At the r2SCAN level, a Zn atom (bonded to 4 O; 3.50 Å from the defect) at an O vacancy holding one H (charge +1; as H on metal; the missing O was bonded to 2 In and 1 Zn; nearest metals Zn at 1.9 Å, In at 2.1 Å, In at 2.3 Å, Ga at 3.2 Å and Ga at 3.3 Å) in a-InGaZnO4 model prepared by cooling at 270 K/ps (remark: such values missed their lab check; a learned potential made the glass) shows a quadrupole coupling C_Q of ⁶⁷Zn of 31.3 MHz and a field-gradient asymmetry η of 0.28.